Simulation summary

1. Ba$_2$BrCINP (Cm, #8), superlattice with 1/1 periodicity: r²SCAN mean interatomic distance between bromine and its 4 nearest neighbouring atoms 3.312 angstrom, mean interatomic distance between iodine and its 4 nearest neighbouring atoms 3.557 angstrom